DFT results

rhombohedral Sr2LuSbO6 (space group R-3); r2SCAN, of the electrons alone, at long wavelengths; index of refraction (n) 1.940; birefringence 0.024
Ba4Sb2O (space group I4mm); r2SCAN, of the electrons alone, at long wavelengths; index of refraction (n) 2.802; birefringence 0.067
rhombohedral RbLuS2 (space group R-3m); r2SCAN, of the electrons alone, at long wavelengths; index of refraction (n) 2.128; birefringence 0.212
Sc3Ti4Ta3O20 (space group Cmmm); r2SCAN, of the electrons alone, at long wavelengths; index of refraction (n) 2.374; birefringence 0.184
scheelite-type yttrium arsenate; r2SCAN, of the electrons alone, at long wavelengths; index of refraction (n) 1.921; birefringence 0.039
orthorhombic CuGaSi2P4 (space group Pmn2_1); r2SCAN, of the electrons alone, at long wavelengths; index of refraction (n) 3.312; birefringence 0.181
orthorhombic KNaPdTe2 (space group Cmc2_1); r2SCAN, of the electrons alone; index of refraction (n) 2.763; birefringence 1.236
monoclinic NaH2S(SeH) (space group Cc); r2SCAN, of the electrons alone, at long wavelengths; index of refraction (n) 1.737; birefringence 0.076
Li5Nd9Ti16O48 (space group Pm); r2SCAN, of the electrons alone, at long wavelengths; index of refraction (n) 2.310; birefringence 0.062
MgTiF6 (space group Fm-3m); r2SCAN, of the electrons alone, at long wavelengths; index of refraction (n) 1.460; birefringence 0.000
KLiBaZnF6 (space group F-43m); r2SCAN, of the electrons alone, at long wavelengths; index of refraction (n) 1.529; birefringence 0.000
monoclinic NaAsS2 (space group C2/c); PBEsol, of the electrons alone, at long wavelengths; index of refraction (n) 2.764; birefringence 0.980
monoclinic YAgS2 (space group P2_1/c); r2SCAN, of the electrons alone, at long wavelengths; index of refraction (n) 2.552; birefringence 0.088
Nd2Ti2O5Se2 (space group Cmmm); r2SCAN, of the electrons alone, at long wavelengths; index of refraction (n) 2.406; birefringence 0.260
RbHfF5 (space group Cmce); r2SCAN, of the electrons alone, at long wavelengths; index of refraction (n) 1.513; birefringence 0.018
hexagonal RbCaIrH6 (space group P6_3mc); r2SCAN, of the electrons alone, at long wavelengths; index of refraction (n) 1.817; birefringence 0.141
BaHgBO3 (space group C2/m); r2SCAN, of the electrons alone, at long wavelengths; index of refraction (n) 1.911; birefringence 0.212
rhombohedral Ba2Sr2Ti3GeO12 (space group R-3m); r2SCAN, of the electrons alone; index of refraction (n) 2.316; birefringence 0.016
Na2Mg(PO4)F (space group Pbcn); r2SCAN, of the electrons alone, at long wavelengths; index of refraction (n) 1.513; birefringence 0.011
orthorhombic K2TeS2 (space group Imm2); r2SCAN, of the electrons alone, at long wavelengths; index of refraction (n) 2.250; birefringence 0.816
layered perovskite samarium dititanate; r2SCAN, of the electrons alone, at long wavelengths; index of refraction (n) 2.245; birefringence 0.100
rhombohedral KNaB2O4 (space group R3); r2SCAN, of the electrons alone, at long wavelengths; index of refraction (n) 1.531; birefringence 0.103
scheelite erbium orthovanadate; r2SCAN, of the electrons alone, at long wavelengths; index of refraction (n) 2.162; birefringence 0.103
monoclinic S2I2 (space group C2); r2SCAN, of the electrons alone, at long wavelengths; index of refraction (n) 2.344; birefringence 0.859
orthorhombic Na3Sm2(BO3)3 (space group Ama2); r2SCAN, of the electrons alone, at long wavelengths; index of refraction (n) 1.733; birefringence 0.033
tetragonal Ba2WO5 (space group P4mm); r2SCAN, of the electrons alone, at long wavelengths; index of refraction (n) 1.903; birefringence 0.091
orthorhombic NaTbSiO4 (space group Pnma); r2SCAN, of the electrons alone, at long wavelengths; index of refraction (n) 1.701; birefringence 0.048
Sc2WO6 (space group P212121); r2SCAN, of the electrons alone, at long wavelengths; index of refraction (n) 2.207; birefringence 0.094
ZrTiO4 (space group P21212); r2SCAN, of the electrons alone, at long wavelengths; index of refraction (n) 2.379; birefringence 0.142 [experiment: ZrTiO4 (Pbcn): refractive index 2.2 (film, at 500 nm)]
rhombohedral Tl2Sr2O3 (space group R-3m); r2SCAN, of the electrons alone, at long wavelengths; index of refraction (n) 2.330; birefringence 0.189
orthorhombic GeB2O5 (space group Pna2_1); r2SCAN, of the electrons alone, at long wavelengths; index of refraction (n) 1.562; birefringence 0.014
InVO4 (space group I41/amd); PBEsol, of the electrons alone, at long wavelengths; index of refraction (n) 2.209; birefringence 0.142